{"compound": "Na2BeAs2", "space_group": "No. 113", "method": "HSEsol", "volume [Å³ per atom]": 19}